DFT results

At the r2SCAN with HSE06 band edges level, a calcium monovacancy in Ca4Al2Si2O11 (space group C2, monoclinic) (site 2a at 0 0 0) (remark: further charges may be stable) shows a no. of unpaired electrons for defect charge -1 of 1 and a no. of unpaired electrons for defect charge -2 of 0.00.

At the r2SCAN+U level, the (001) facet of gillespite II (BaFeSi4O10) (Ba termination above 2 O, from the bulk band edges) shows an ionisation energy of 3.46 eV.

At the hybrid DFT (HSE06) level, Al on Zr's site next to Y on Hf's site in HfZrO4 (space group Pc) (an ordered alloy) (remark: the host may rearrange around Al_Zr–Y_Hf(+1); shallow levels aren't counted) shows a maximum stable charge of 1 e.

According to r2SCAN on a learned potential's paths, V_Rh migration in MgMn3Rh4 (space group Pmmm, orthorhombic) (path: the easiest) has a migration barrier E_m of 2.43 eV.

According to DD-RSH-CAM, sulfur substituting for fluorine in LiSbF6 (space group R-3, rhombohedral) (remark: further charges may be stable) has an E(0/-) - E_VBM of 9.35 eV and an E_CBM - E(0/-) of 3.29 eV.

At the DFT (r2SCAN) level, the (001) facet of SrSn4 (space group Cmcm, orthorhombic) (Sn termination above Sn and SrSn and, on the other side, Sn termination above SrSn) shows a mean E_surf of 0.52 J m⁻² and a mean tensile surface stress τ (in-plane average) of 0.8 N/m.

At the PBE0 level, a pair made of aluminum substituting for silicon and nitrogen on the oxygen site in sinoite (Si2N2O) shows an E(0/-) - E_VBM of 1.87 eV and an E(-/2-) - E_VBM of 3.93 eV.

According to hybrid DFT (HSE06), hydrogen at an interstitial site in LaPS4 (space group I4_1/acd, tetragonal) (remark: further charges may be stable) has an E(+/-) - E_VBM of 2.43 eV and an E_CBM - E(+/-) of 1.11 eV.

According to r2SCAN+rVV10, a randomly substituted solid solution of As2S2.25O0.75 (space group P2_1/c, monoclinic) (remark: The cell didn't keep the structure that is given, since its atoms lie 0.36 Å (rms) from their sites, so its values are those of a distorted form) has a mixing energy of 60.1 meV atom⁻¹, an Ω (regular solution model) of 0.534 eV per shared site, a density ρ of 3.24 g/cc and a (V − V_Vegard)/V_Vegard of 11.0 %.

At the r2SCAN+rVV10 level, ThIBr3 (space group C2/m, monoclinic) shows an E_f of -1.79 eV/atom.

At the r2SCAN+rVV10 with HSE06 band edges level, nitrogen substituting for sulfur in CsCuS4 (space group P2_12_12_1, orthorhombic) (site 4a at 0.15 0.36 0.85, in the growth that favours it most) shows a defect formation energy E^f for a mid-gap Fermi level of 2.53 eV.

At the r2SCAN with HSE06 band edges level, an aluminum monovacancy in ScAlTeO6 (space group P-31c, trigonal) (remark: further charges may be stable) shows a ZPL position for electron capture by a center of charge -2 of 3.26 eV, a relaxation energy for electron capture in charge state -2 of 1.32 eV, an average phonon energy ⟨ħω⟩ for electron trapping at a defect of charge -2 of 58 meV, a lower bound on the Huang–Rhys factor S for electron capture in charge state -2 of 23.0, a classical barrier for nonradiative electron capture in the -2 charge state of 0.71 eV and a photoluminescence peak energy for radiative recombination of a conduction-band electron with the defect in charge state -2 of 1.94 eV.

According to DFT (r2SCAN), a random alloy of Pd0.492Au0.508 (space group Fm-3m) has a mean nearest-neighbour Pd–Pd distance of 2.83 Å, a mean separation between nearest-neighbor palladium and gold atoms of 2.84 Å and a mean nearest-neighbour Au–Au distance of 2.87 Å.

At the r2SCAN with HSE06 band edges level, yttrium substituting for barium in Ba(AsF6)F (space group P-1, triclinic) (in the growth that favours it most) shows a defect formation energy E^f for a mid-gap Fermi level of 1.01 eV.

According to r2SCAN with HSE06 band edges, niobium substituting for molybdenum in Cu2MoO4 (space group Fddd, orthorhombic) (remark: further charges may be stable) has a no. of unpaired electrons for defect charge 0 of 1 and a no. of unpaired electrons for defect charge -1 of 0.00.

According to r2SCAN with HSE06 band edges, interstitial dysprosium in DyNbO4 (space group I4_1/a, tetragonal) has a number of unpaired electrons outside 4f shells in charge state +3 of 0.00, a number of unpaired electrons outside 4f shells in charge state +2 of 1, a number of unpaired electrons outside 4f shells in charge state +1 of 2, a number of unpaired electrons outside 4f shells in charge state 0 of 1 and a number of unpaired electrons outside 4f shells in charge state -1 of 0.00.

According to hybrid DFT (HSE06), N on S's site next to O on S's site in 2H-MoS2 (space group P63/mmc) (remark: N_S–O_S(0) has its parts in two layers) has an E(0/-) - E_VBM of 0.14 eV and an E_CBM - E(0/-) of 1.30 eV.

At the DFT (r2SCAN) level, the (11-23) surface of Ti3O (space group P312) (ending in 3 Ti over 2 O) shows an E_surf of 1.95 J m⁻².

At the r2SCAN with HSE06 band edges level, lithium at an interstitial site in Cs3ZnH5 (space group I4/mcm, tetragonal) (in equilibrium with the phases into which the crystal would decompose) (remark: further charges may be stable) shows an energy of formation for net charge +1 with the electron chemical potential at the VBM of -1.25 eV and an energy of formation for net charge 0 with the electron chemical potential at the VBM of 2.07 eV.

At the hybrid DFT (HSE06) level, Nb(HPO3)2 (space group P-1) shows a calculated E_g (1L) of 2.02 eV.

According to r2SCAN+rVV10 with HSE06 band edges, an oxygen monovacancy in α-V2O5 (site 4e at 0.25 0.1 0.49, in the growth that favours it most) (remark: further charges may be stable) has an energy of formation for net charge +2 with the electron chemical potential at the VBM of -3.82 eV and an energy of formation for net charge +1 with the electron chemical potential at the VBM of -1.41 eV.

At the DD-RSH-CAM level, fluorine substituting for iodine in Re6Se7I4 (space group R3c, rhombohedral) (site 18b at 0.07 0.4 0.95) shows an E(0/-) - E_VBM of 2.33 eV and an E_CBM - E(0/-) of 0.55 eV.

At the DFT (r2SCAN) level, the (221) surface of Pt5Ga3 (space group Cmmm) (ending in PtGa over Pt3Ga) shows an isotropic surface stress f (tensile positive) of 3.9 N/m.

At the hybrid DFT (HSE06) level, a pair made of sulfur substituting for oxygen and tantalum substituting for hafnium in baddeleyite-type HfO2 (remark: a level of S_O–Ta_Hf may be missing) shows an E(3+/+) - E_VBM of 1.74 eV, an E_CBM - E(3+/+) of 3.94 eV, an E(+/0) - E_VBM of 4.31 eV, an E_CBM - E(+/0) of 1.38 eV, an E(0/-) - E_VBM of 4.89 eV and an E_CBM - E(0/-) of 0.80 eV.